According to DFT (r2SCAN), PdBaF6 (R-3m, No. 166) has an avg. Bader charge (Ba) of 1.79 e, an avg. Bader charge (Pd) of 1.90 e and an avg. Bader charge (F) of -0.61 e.